According to PBE, Y3Sc4N7 (R-3m) (14% unlike-species pairs, R-3m ordering) has a ρ_calc of 5.011 g cm⁻³, an average nearest-neighbor distance of 2.338 Å, a unit-cell parameter a of 3.317 Å and a length of lattice vector c of 56.82 Å.
At the PBEsol level, InGaNAs (Cm) shows an average distance from the N site to its 4 nearest neighbors of 2.078 Å.
According to PBE, RuWO5 (Amm2) has a formation enthalpy of -1.55 eV/atom.
At the MACE-MPA-0 (machine-learned potential) level, LiMgPt4 (P-6) (+1.2% isotropic strain within the (0001) plane) shows a cell volume per atom of 15.4 Å^3/atom.
At the PBEsol level, Pb2Pd3As (R-3m) shows an electronic density of states near the Fermi level (within about 0.2 eV) of 0.363 states/eV per atom.
At the SCAN level, V2O2Te (I4_1md) (under 15 GPa) shows a calculated energy gap of 0.00 eV.
At the vdW-DF-cx level, ScGaO3 (R32) (remark: doubtful) shows a directionally averaged hole effective mass (harmonic mean) of 1.432 m_e.
According to GLLB-SC, SnZnS2 (P-6m2) (under 0.5 GPa) has a directionally averaged hole effective mass (harmonic mean) of 0.534 m_e.